1. V$_2$Bi$_4$O$_{11}$ [P1, triclinic]: r2SCAN C$_{11}$ 63.2 GPa, C$_{12}$ 14.6 GPa, C$_{13}$ 22.4 GPa, C$_{22}$ 58.5 GPa, C$_{23}$ 14.1 GPa, C$_{33}$ 43.4 GPa
2. MnCs$_4$As$_2$S$_8$ [P$\bar{1}$, triclinic]: r2SCAN + spin-orbit coupling magnetocrystalline anisotropy coefficient 0.0068 MJ/m³, magnetocrystalline energy 0.020 meV per magnetic atom
3. Cu$_2$LuTmO$_2$Se$_2$ [P4mm, tetragonal]: r2SCAN Cu 3d orbital occupancy per atom 9.8, mean energy of the filled copper 3d states measured from the valence band edge -2.12 eV, O 2p orbital occupancy per atom 4.9, mean energy of the filled oxygen 2p states measured from the valence band edge -4.39 eV, Se 4p orbital occupancy per atom 4.9, mean energy of the filled selenium 4p states measured from the valence band edge -3.67 eV
4. Ni$_9$V$_2$Sb [P4/mmm, tetragonal]: r2SCAN resistivity × MFP, worst axis 41.3 ×10⁻¹⁶ Ω m²